BEEF-vdW predicts that cubic Ca₆Cd₂N [Fm-3m] (+0.5% biaxial strain in the (111) plane) has a computed band gap of 0.0 eV.
HSE06 gives MnCoB2 [Pmc21] (at 6 GPa) (remark: doubtful: the cell isn't fully relaxed) a computed band gap of 0.0 eV.
HSE06 gives tetragonal Pd₈Mn [I4/mmm] (spins alternating (110) planes) a computed band gap of 0.0 eV.
r²SCANh gives triclinic Ag₂SnSiTe₄ [P1] (+3% uniaxial strain along [010]) a computed band gap of 0.6 eV.
HSE06 gives orthorhombic Si₅Ge₄Sn [Imm2] (-1.2% uniaxial strain along [001]) a computed band gap of 0.6 eV.
r²SCAN+rVV10 predicts that hexagonal GaAlSe₂ [P-6m2] has a computed band gap of 1.4 eV.
MVS predicts that orthorhombic TaNb₂Si₆ [C222] has a computed band gap of 0.0 eV.
optPBE-vdW gives monoclinic SnWO₅ [C2] (+2% uniaxial strain along [010]) a computed band gap of 2.4 eV.
PBE0 gives trigonal In₃Y₄BN₈ [P3m1] a computed band gap of 1.7 eV.
r2SCAN gives tetragonal FeCoAl₂ [P4/mmm] (remark: doubtful) a computed band gap of 0.0 eV.
HSE06+D3(BJ) predicts that triclinic C₁₂H₁₆NiO₂S₈ [P-1] (at 2 GPa) has a computed band gap of 0.9 eV.
vdW-DF2 gives monoclinic RuO₄ [C2/c] a computed band gap of 2.1 eV.
HSE06 predicts that tetragonal AgCu₂SbSe₄ [I-42m] (remark: doubtful) has a computed band gap of 0.4 eV.
HSE06 predicts that TiMnIrPt [Pmmm] has a computed band gap of 0.0 eV.
mBEEF predicts that trigonal InGa₂TeSe₂ [P3m1] (+1% biaxial strain in the (0001) plane) has a computed band gap of 0.5 eV.
HSEsol gives orthorhombic Pb₂Sn₂STe₃ [Pmmm] a computed band gap of 0.0 eV.